Crystal; Space group; Case; Functional; Remark; Result
amorphous Al2O3 with 7.2 OH per nm²; -; WF6 adsorbed, 1.11 nm² cell; transition-state theory on HSE06-D3(BJ)//r²SCAN+rVV10; "not checked against measurements; includes a surface proton's move; one patch of a glass that a learned potential made; the slab has a lower form"; "activation energy of non-dissociative desorption at 250 °C (Arrhenius) 1.73 eV; log10 of the molecular desorption rate constant in s⁻¹ at 150 °C -2.0; log10 of the molecular desorption rate constant in s⁻¹ at 250 °C 1.9; log10 of the molecular desorption rate constant in s⁻¹ at 350 °C 4.6; log10 of the molecular desorption rate constant in s⁻¹ at 450 °C 6.5"
isolated Mg atom on free-standing monolayer h-BN with a four-atom hole (one N and its 3 neighbours) passivated by one H on each of its 6 rim atoms; -; -; rev-vdW-DF2 on r²SCAN+rVV10 geometries; not checked against measurements; trans-sheet penetration energy barrier measured from the as-landed position 1.88 eV
palladium monosilicide (PdSi); Pnma, no. 62; Pd-site vacancy; r²SCAN + dilute-defect thermodynamics; this method missed its lab check on diffusion in compounds; "E_f^eff (300 °C, stoichiometric) 0.81 eV; effective defect formation energy E_f,eff from the local Arrhenius slope of concentration at 300 °C, off-stoichiometric with 0.2 at.% excess Pd 1.62 eV; effective defect formation energy E_f,eff from the local Arrhenius slope of concentration at 300 °C, off-stoichiometric with 0.2 at.% excess Si 0.08 eV"
amorphous HfO2 with 6.7 OH per nm²; -; "tetrakis(tert-butoxo)hafnium adsorbed on a full inhibitor layer of trimethoxy(propyl)silane (bound by Si(nPr)(OMe)3 + H* → SiC5H13O2* + CH4O; 2.5 per nm²), less one molecule per cell,, 1.19 nm² cell"; transition-state theory on r²SCAN+rVV10; "not checked against measurements; crowded by its periodic images; one patch of a glass that a learned potential made; with estimated vibrations"; "activation energy of non-dissociative desorption at 250 °C (Arrhenius) 1.04 eV; log10 of the prefactor of molecular desorption in s⁻¹ at 250 °C 20.8; log10 of the molecular desorption rate constant in s⁻¹ at 150 °C 8.5; log10 of the molecular desorption rate constant in s⁻¹ at 250 °C 10.8; log10 of the molecular desorption rate constant in s⁻¹ at 350 °C 12.4"
gas-phase reaction Si(vinyl)(NMe2)3 → Si(NMe2)3 + vinyl; -; -; CCSD(T)//PBE0-D3(BJ); not checked against measurements; reaction enthalpy for bond cleavage at 298 K 422.7 kJ mol⁻¹
β-Si3N4(0001) covered with NH2 (6.0 nm⁻²) and NH (6.0 nm⁻²); -; recoil ejection of Si(NH2) from the surface, 1.50 nm² cell, 0 K, one simulation of a 22.62 eV kick along the outward normal to the whole Si(NH2) unit, which is anchored by 3 Si-N bonds and whose Si sits 2.27 Å below the top atom; r²SCAN molecular dynamics; -; "out-of-plane translational kinetic energy of the Si(NH2) group at time 56.99 fs 3.39 eV; out-of-plane translational kinetic energy of the Si(NH2) group at time 70.96 fs 2.92 eV; out-of-plane translational kinetic energy of the Si(NH2) group at time 85.3 fs 2.79 eV; out-of-plane translational kinetic energy of the Si(NH2) group at time 98.78 fs 2.77 eV"
gas-phase reaction Y(OEt)3 → Y(OH)(OEt)2 + C2H4; -; -; transition-state theory on PBE0-D3(BJ); not checked against measurements; "lg(k∞/s⁻¹) at T = 200 °C -17.1; lg(k∞/s⁻¹) at T = 300 °C -11.8; lg(k∞/s⁻¹) at T = 400 °C -8.0"
an interstitial H2 molecule in amorphous InGaZnO4 (cooled at 3 K/ps); -; mean over sites beside voids; DD-PBE0 + transition-state theory with r²SCAN prefactors; "a learned potential made the glass; not checked against measurements"; "lg of the lowest-barrier H2 → metal–H + hydroxyl rate in s⁻¹, 0 charge state, 100 °C 4.7; lg of the lowest-barrier H2 → metal–H + hydroxyl rate in s⁻¹, 0 charge state, 250 °C 6.8; lg of the lowest-barrier H2 → metal–H + hydroxyl rate in s⁻¹, 0 charge state, 400 °C 8.0"
α-cristobalite SiO2(101) with a single-silanol density of 4.9 nm⁻²; -; "band of the bend of CH bonded to two C and Ru (mixed with the C-C stretch of CH bonded to two C and Ru; the 4th highest in wavenumber of 5 such; 2 modes per cell) at the reacting site after the step O-H* + RuCp2 → O-Ru(C5H5)* + CpH, computational cell 1.6 nm² in area"; DFT (PBEsol); "such values missed their lab check in r2SCAN+rVV10; the product may have lower forms"; intensity-weighted average harmonic wavenumber 967 1/cm
clean Pt(111) surface; -; "surface Pt atom (bonded to 9 Pt, and to Mo of the adsorbate; 0.1 Å below the adsorbate-free surface's top heavy atom) beside the adsorbed product of the step Mo(CO)6 → Mo(CO)5* + CO*, at a coverage of 0.94/nm²"; r²SCAN+rVV10; "the program warned about the relaxation's electronic state; the product may have lower forms"; "min. Pt-Pt bond distance 2.66 Å; longest Pt–Pt bond 3.12 Å; Pt(surface)-Mo(adsorbate) bond distance 2.60 Å"
one K atom on free-standing monolayer 1T-ZrS2 with two S vacancies, one in each face and as close as they can be; -; where it lands, in a periodic sheet of 46 atoms; r²SCAN+rVV10; the spin state depends on the k-mesh; "HOMO energy relative to the vacuum level on the atom's side -4.15 eV; LUMO level, with the atom-side vacuum level as zero -4.02 eV"
2-atom iron cluster on the (0001) surface of ruthenium; -; most stable configuration found, no reaction with the surface; r²SCAN+rVV10; "this method missed its lab check; its magnetic state differs between methods"; "cluster binding energy per atom vs. separated adatoms on the surface (positive = bound) 0.03 eV; detachment energy of one atom to an isolated adatom 0.06 eV; formation energy per atom relative to the bulk metal 0.49 eV; per-atom atomization energy of the supported cluster, to free atoms and the bare surface 4.40 eV"
monolayer MoSe2 with an adsorbed Ir_2 cluster; -; most stable configuration found, no reaction with the surface; rev-vdW-DF2; "the same calculation in r2SCAN+rVV10 missed its lab check; rests on an intact structure that is metastable against reacting with the surface"; "cluster binding energy per atom vs. separated adatoms on the surface (positive = bound) 0.40 eV; detachment energy of one atom to an isolated adatom 0.80 eV; formation energy per atom relative to the bulk metal 4.15 eV; per-atom atomization energy of the supported cluster, to free atoms and the bare surface 3.56 eV"
V_O defect in the interface region of HfO2 on Si(001); -; in a-HfO2 at a distance of 5.3 Å from interface 1, where the upper Si(001) surface meets HfO2, at a position bonded to 3 Hf; HSE06 hybrid DFT; "one site in one model; the defect moves or rebonds away from this site"; "net magnetic moment (spin only) in charge state +2 0.00 μB; nearest Hf–Hf spacing across the vacancy for q = +2 3.26 Å"
Si0.75Ge0.25(001)/SiO2 heterostructure with the Si0.75Ge0.25 epitaxially strained to Si; -; mean line of the regular O atoms inside the amorphous SiO2 in a stack; r²SCAN ΔSCF on HSE06 geometries; "one small model of the interface; the alloy is an ordered stand-in"; E_VBM(Si0.75Ge0.25) − ECL(O 1s), calibrated to one measured line 532.88 eV
an isolated pair of neutral Ni and Os atoms; -; lowest electronic state found, spin-unrestricted; scalar-relativistic LDA; unlike r2SCAN's; net number of unpaired electrons at 1.5 Å 2
Si(111), with one H on each top Si atom; -; etch step (*Si)GeH2Cl → *SiH + GeHCl(g) (GeHCl leaving), 1.15 nm² cell; HSE06-D3(BJ)//r²SCAN+rVV10; "r2SCAN+rVV10 missed its lab check on barriers; a lower path may exist; the products lie above the transition state; the saddle covers only part of the step"; "energy barrier 1.54 eV; overall barrier height (greatest energy of any state above any preceding one, desorption steps included) 1.82 eV"
*SiI3 → *SiI2 + *I on NbSi2(10-12) (Si-terminated); -; -; r²SCAN+rVV10//rev-vdW-DF2; "not checked against measurements; the surface itself rearranges"; reaction energy with each species adsorbed separately -0.92 eV
the aqueous reaction HCl + In(OH)2(OGa(OH)2(H2O))(H2O) → GaCl(OH)2(H2O) + In(OH)3(H2O); -; undissociated molecules at 1 mol/L in pure water, no explicit solvent; ωB97M-V/C-PCM//B3LYP-D4; checked against only a few measurements; Gibbs free energy of reaction at 25 °C -20.1 kJ mol⁻¹
a free-standing (101) film of 6 cation layers cut from tetragonal (P42/nmc) ZrO2; -; indexed on a 3.6 × 3.6 × 5.2 Å cell, bare, doped with 2 Gd for Zr and 1 O vacancy per 45 Å² cell, dopants in the second cation layer; r²SCAN+rVV10; "this method missed its lab check; the doped film is only metastable with the dopants in the middle"; segregation energy relative to the film center (negative if favorable) -0.437 eV per Gd
Mo(PhEt) adsorbed on Mo(321); -; PhEt: ethylbenzene; rev-vdW-DF2; -; "net Bader charge of the adsorbate -1.24 e; work function change upon adsorption at one adsorbate per 1.11 nm² -0.78 eV; highest harmonic vibrational frequency of the adsorbate 3076 1/cm"
P42/nmc tetragonal Hf0.5Zr0.5O2, La on 6.25% of cation sites, compensating O vacancies on 1.56% of O sites; -; in-plane cell vectors of the polar phase's (111) plane scaled by 0% biaxial strain, own orientation of lowest energy, one special quasi-random Hf15Zr15La2O63 cell; r²SCAN+rVV10; the tetragonal cell is distorted, and is tetragonal only on average; "ρ 8.105 g/cm^3; effective polar phonon frequency 217 1/cm"
clean Si(001)-2×1; -; reaction P (adatom) + Si (top layer) → P (top layer) + Si (adatom) (an adatom's exchange into the top layer), 2.36 nm² cell; rev-vdW-DF2//r²SCAN+rVV10; "not checked against measurements; a bare dimer is flat rather than buckled in some state"; reaction energy to the product, at the best site found -0.33 eV
amorphous Ga2O3; -; "O atom (bonded to 3 Ga; 3.73 Å from the defect) at interstitial H (charge -1; as a hydroxyl; nearest metals Ga at 2.4 Å, Ga at 2.5 Å, Ga at 2.5 Å, Ga at 2.6 Å and Ga at 2.7 Å)"; r2SCAN meta-GGA; "such values missed their lab check; a learned potential made the glass; metals trap two of the electrons, and in HSE06 such forms are almost never as stable as charge +1; includes a lasting rearrangement of the glass"; "¹⁷O NMR quadrupolar coupling parameter C_Q 5.09 MHz; electric field gradient asymmetry parameter 0.67"
asymmetric Σ3 (22-1)/(001) tilt boundary about [1-10] in face-centred cubic silver; -; -; DFT (PBEsol); not checked against measurements; W_sep 1.82 J/m2
V_O defect in the interface region of Si4O5N2 on Si(001); -; 4.3 Å deep in the a-Si4O5N2 layer measured from interface 1, bonded to 2 Si; TASK; "one site in one model; the same calculation in HSE06 missed its lab check"; defect effective U parameter centered on charge state +1 -2.12 eV
rocksalt tantalum(IV) carbide; Fm-3m, no. 225; Cl at the C position; DFT (PBEsol); not checked against measurements; "relaxation volume 11.1 Å3; biaxial strain coefficient of the formation energy, (001) plane, tensile strain positive -397 meV/%; strain derivative of the defect formation energy under uniaxial tension along [100] -171 meV/%"
AlH(CH3)2Cl* + ScCl2* -> Al(CH3)2Cl* + ScHCl2* on Al/Sc-terminated Al3Sc (111); -; -; harmonic transition-state theory on RPBE//rev-vdW-DF2; the barrier may be too low, as DFT didn't follow the whole path; log10 of the site-normalized backward rate constant in s⁻¹ at unit coverages, 300 °C 11.5
bare m-ZrO2(-111) surface; -; ordered monolayer of the amine C8H19N (R-NH2 → RNH2*, R = octyl), 1-molecule cell, 2.25 molecules/nm²; rev-vdW-DF2; -; "tail gauche bond count 0 per cell; ⟨N_bonds⟩ (molecule–surface) 1 per molecule; molecule–substrate bond length d(N–Zr) 2.41 Å"
3-atom silver cluster on the (0001) surface of cobalt; -; most stable 3D or vertical isomer; RPBE; -; "closest Ag···Ag contact within the cluster 2.76 Å; distance to the nearest surface Co atom 2.70 Å; net Bader charge of the cluster -0.06 e; Σm_Hirshfeld over the cluster atoms (spin only) 0.1 μB; cluster adhesion energy referenced to the unrelaxed gas-phase cluster in its supported shape (positive means bound) 3.14 eV"
wurtzite zinc monoxide; -; N–Cu defect pair (N(O)–Cu(Zn)), charge 0, spin 1, about C1 symmetry, nucleus: O with 4 Zn at 1.96 to 1.99 Å, 3.72 Å from the atom with the most spin; PBEsol on HSE06 geometries; -; "isotropic part of the ¹⁷O hyperfine tensor -1.65 MHz; oxygen-17 anisotropic hyperfine constant b, defined by A∥ = a + 2b -2.25 MHz; nuclear quadrupole coupling constant of ¹⁷O -0.39 MHz; atomic spin population (Voronoi partitioning) 0.024 electrons"
adsorbate-free Cu2O(111); -; ordered monolayer of the alcohol C18H38O (R-OH → RO* + H*, R = octadecyl, H* on a surface anion); r²SCAN+rVV10 on rev-vdW-DF2 geometries; "not checked against measurements; a non-stoichiometric surface may be more stable; a small difference, which magnifies errors; at one density or more, not every molecule is bonded to the surface; at one density or more, protons moved, so the layer isn't quite the equation's product; at one density or more, includes a rearrangement of the surface"; reaction energy per additional molecule as coverage goes from 3.23 to 4.84 nm⁻² (negative if favourable) -2.5 eV